## triclinic Br5 Cl1 Cs1 Li1 Te1 (No. 1)
TASK results
CBM effective mass: 3.32 m_0

## rhombohedral Cd6 S2 Se5 Zn1 (No. 160)
r2SCAN results
CBM effective mass: 0.11 m_0

## cubic Br6 Ir1 K1 Rb2 (No. 225)
MS-PBEl results
CBM effective mass: 0.69 m_0

## trigonal Be3 S4 Te2 Zn3 (No. 156)
PBEsol results
CBM effective mass: 0.22 m_0

## rhombohedral O6 Sc2 Zn3 (No. 160)
r2SCAN+rVV10 results
CBM effective mass: 0.35 m_0

## trigonal Cd5 Hg1 Te6 (No. 157)
HLE17 results
CBM effective mass: 0.10 m_0

## CdHgZn4Se2Te4 (C2)
GLLB-SC results
CBM effective mass: 0.07 m_0

## tetragonal In1 N4 Sc2 Y1 (No. 123)
LDA results
CBM effective mass: 0.16 m_0

## Ba3ZrSnPbO9 (P3m1)
PBEsol results
CBM effective mass: 0.29 m_0

## rhombohedral Li3 Nb1 Se1 Te3 (No. 160)
r2SCAN results
CBM effective mass: 0.85 m_0

## orthorhombic Al3 As2 B1 P2 (No. 25)
LDA results
CBM effective mass: 0.36 m_0

## tetragonal Ag1 Ba1 Hf1 Na1 Se4 (No. 82)
r2SCAN results
CBM effective mass: 1.15 m_0

## tetragonal Cu2 In1 P1 Se4 (No. 121)
HSE06 results
CBM effective mass: 0.34 m_0

## orthorhombic Cd1 Mg1 Se5 Zn3 (No. 44)
r2SCAN+rVV10 results
CBM effective mass: 0.14 m_0

## monoclinic Ag2 K1 O3 P1 S1 (No. 8)
GAM results
CBM effective mass: 0.35 m_0

## trigonal Ba1 Bi1 Cd1 H1 (No. 156)
r2SCAN-L results
CBM effective mass: 0.07 m_0

## CsLiMgS2 (C2/m)
LDA results
CBM effective mass: 0.32 m_0

## CsCu3SSe (P3m1)
PBEsol results
CBM effective mass: 0.56 m_0

## monoclinic Cl2 La2 O1 S3 Sn2 (No. 6)
PBEsol results
CBM effective mass: 0.49 m_0

## Cs2Na3LiSbAs (Pm)
PBEsol+D3 results
CBM effective mass: 0.11 m_0

## tetragonal Al3 As4 In2 P1 (No. 119)
rVV10 results
CBM effective mass: 0.07 m_0

## rhombohedral Al1 Na1 S2 (No. 166)
r2SCAN results
CBM effective mass: 0.42 m_0

## monoclinic Br5 Cs2 Rb2 Tl1 (No. 5)
HSE06 results
remark: doubtful
CBM effective mass: 0.70 m_0

## monoclinic Ag1 K1 O4 Zn3 (No. 8)
PBEsol results
CBM effective mass: 0.20 m_0